Simulation summary

As2BaO8Ti in #12; DFT (r2SCAN); median energy of the optical transitions: 8.663 eV
V4NO in I41md, on the lattice of Ti4NO; DFT (r2SCAN); density of states within about 0.4 eV of the Fermi level: 0.962 states/eV per atom
CaHf2O6Sr in #121; DFT (r2SCAN); formation energy: -3.72 eV per atom
AlCo3Ti2 in #123; hybrid DFT (HSE06) (remark: doubtful: it includes the strain energy of another functional's geometry); formation energy: -0.56 eV per atom
NbNi6V in #187; DFT (r2SCAN); volume: 11.5 Å³ per atom
Co2Cu6Ni3Pt5 in #1, ordering with P1 symmetry, 41% of pairs unlike; SevenNet-0 (machine-learned potential); formation energy: 0.02 eV per atom
Al2As2Bi2GaIn in #8; PET-MAD-S 1.6 (machine-learned potential) (remark: without LO-TO splitting); highest zone-center phonon frequency: 323 cm⁻¹
In2MgS2Se2 in #5; DFT-LDA; formation energy: -0.86 eV per atom
Co3MoRu3Ta in #115; SevenNet-0 (machine-learned potential) (remark: without LO-TO splitting); highest zone-center phonon frequency: 191 cm⁻¹
C6H6Al2F2O4 in #2; HSE06+D3 (remark: doubtful); hole mass (harmonic mean over directions): 1.743 m_e
NiPd2Sn4 in #166, uniaxially strained by +4.5% along [1-100]; PET-OMat-S (machine-learned potential); volume: 21.0 Å³ per atom
AuSbTe2 in #38; RPA@r2SCAN; formation energy: -0.01 eV per atom
NbSe4W in #6; GFN1-xTB (tight binding); density of states within about 0.2 eV of the Fermi level: 0.664 states/eV per atom; shear modulus (Hill average): 29.62 GPa; Young's modulus (Hill average): 76.78 GPa; Poisson's ratio (Hill average): 0.296
Rb3Ag3As2 in R-3m, on the lattice of K3Ag3As2; PBE0@PBE; calculated band gap: 2.49 eV
HfLa4O10Zr in #38; hybrid DFT (HSE06); onset of strong absorption (10 per μm): 6.228 eV; reflectance at 589 nm: 9.963 %; refractive index at 589 nm: 1.922; extinction coefficient at 589 nm: 0.000; refractive index at 193 nm: 2.663; extinction coefficient at 193 nm: 0.245
AsO6SbSr in #162; OFR2; volume: 13.6 Å³ per atom
CoGaMnTi in #216, (001) in-plane biaxial strain of -1.6%; DFT (PBEsol); density: 8.081 g/cm³; mean distance to the nearest neighbour: 2.491 Å; shortest distance from Mn to its first shell of neighbours: 2.491 Å; longest distance from Mn to its first shell of neighbours: 2.491 Å; strain normal to the (001) plane: 1.764 %
L12 AgPt3 in #221, uniaxially strained by +0.75% along [111]; DFT-LDA; mean Fermi velocity: 4.171 10⁵ m/s
CuMn4V5 in #123, 3 GPa; vdW-DF-cx; density of states within about 0.2 eV of the Fermi level: 0.556 states/eV per atom
FeIr2Zn in #123; r2SCAN+SOC; net magnetic moment: 0.00 μB per atom
Ba2Lu2O5 in Ima2, +1.5% biaxial strain in the (100) plane, other dimensions held; DFT (r2SCAN); energy relative to the unstrained cell: 4.164 meV/atom; mean in-plane stress, positive in tension: 2.854 GPa
MgV2O2F8 in C2/m; HSE06+D3; calculated band gap: 5.49 eV
WMoP2As2 in Cm, +2.25% biaxial strain in the (010) plane; DFT (r2SCAN); volume: 16.4 Å³ per atom
MoNbW5 in #42, (001) in-plane biaxial strain of +2.25%; DFT (r2SCAN); lattice constant a: 3.249 Å; lattice constant b: 4.599 Å; lattice constant c: 30.97 Å; density: 15.90 g/cm³; mean distance to the nearest neighbour: 2.731 Å; shortest distance from W to its first shell of neighbours: 2.714 Å